{"compound": "extra Y atom in OSG (SiCOH) in which one quarter of the bridges are CH2", "system": "net charge +3, mean of per-cell minimum-energy sites", "method": "DFT-r2SCAN", "remark": "this method missed its lab check; the glass is a bond-switching model", "distance from Y to its nearest neighbor [Å]": 2.28}